DFT results

a 5-atom W cluster on TiN(111), with a full layer of O in the places of the next N, lowest flat-lying form by r2SCAN+rVV10 (remark: an idealized termination) → shortest W-W distance within the cluster 2.30 Å, shortest distance to a surface O atom 1.92 Å, net Bader charge on the cluster 2.60 e, net Hirshfeld spin moment on the cluster 0.0 μB, adhesion energy against the free cluster frozen in this shape (positive if bound) 8.74 eV
W 4-atom cluster on α-cristobalite SiO2(101) with 4.9 Cl per square nanometre, most stable horizontal arrangement by r2SCAN+rVV10 → shortest W-W distance within the cluster 2.29 Å, shortest distance to a surface Cl atom 2.62 Å, net Bader charge on the cluster 0.12 e, net Hirshfeld spin moment on the cluster 0.0 μB, adhesion energy against the free cluster frozen in this shape (positive if bound) 1.13 eV